{"compound": "FeIrNi", "space_group": "No. 107", "method": "LDA (VWN)", "DOS within ~0.2 eV of EF [states/eV per atom]": 1.364, "Fermi-surface average of vF [10⁵ m/s]": 2.971, "spin polarization P close to the Fermi level [%]": 6.54, "max. atomic spin moment ms [Bohr magnetons]": 2.020}
{"compound": "Cs₂PdH₄", "space_group": "No. 136", "system": "+3.6% axial strain along [001] at fixed cross-section", "method": "optB88-vdW", "ΔE vs. the undeformed cell [meV atom⁻¹]": 1.812, "longitudinal stress in uniaxial tension (+) or compression (−) [GPa]": 0.670}